First-principles data

[detailed balance with unit sticking on RPBE//rev-vdW-DF2] CH2CO adsorbed on the Mo(111) surface (remark: the same calculation in rev-vdW-DF2 missed its lab check on binding energies): log10 of the desorption rate constant in s⁻¹ (200 °C) = -2.0, log10 of the desorption rate constant in s⁻¹ (300 °C) = 1.4, log10 of the desorption rate constant in s⁻¹ (400 °C) = 3.7